DFT results

transition-state theory on rev-vdW-DF2//r2SCAN+rVV10 run on α-cristobalite SiO₂(101) with 4.9 Q3 silanols (single Si-OH) per nm², reaction O-SiMe3* + H2O2 → O-SiMe2(OMe)* + H2O (oxidant's insertion; following O-H* + SiMe3(NMe2) → O-SiMe3* + HNMe2; the grafted Si is bonded to one O of the surface), 1.63 nm² cell (remark: not checked against measurements) finished: log10(rate/s⁻¹) per free site from the gas at 1 Torr, 100 °C = -6.3, log10(rate/s⁻¹) per free site from the gas at 1 Torr, 200 °C = -4.9, log10(rate/s⁻¹) per free site from the gas at 1 Torr, 300 °C = -4.0, log10(rate/s⁻¹) per free site from the gas at 1 Torr, 400 °C = -3.4, log10 of the rate constant in s⁻¹ from the adsorbed state at 100 °C = -3.3, log10 of the rate constant in s⁻¹ from the adsorbed state at 200 °C = -0.2
transition-state theory on ωB97M-V//r2SCAN+rVV10 run on hydrogen-terminated Si(001)-2×1 surface with SB steps in the non-rebonded configuration, reaction SiHCl(g) + H* → SiH2Cl* (insertion in a surface bond) at a surface Si atom at a step's edge, 4.73 nm² cell (remark: not checked against measurements) finished: log10(rate/s⁻¹) per free site from the gas at 1 Torr, 400 °C = 3.3, log10(rate/s⁻¹) per free site from the gas at 1 Torr, 600 °C = 2.9, log10(rate/s⁻¹) per free site from the gas at 1 Torr, 800 °C = 2.7, log10(rate/s⁻¹) per free site from the gas at 1 Torr, 1000 °C = 2.5, log10 of the rate constant in s⁻¹ from the adsorbed state at 400 °C = 10.5, log10 of the rate constant in s⁻¹ from the adsorbed state at 600 °C = 11.0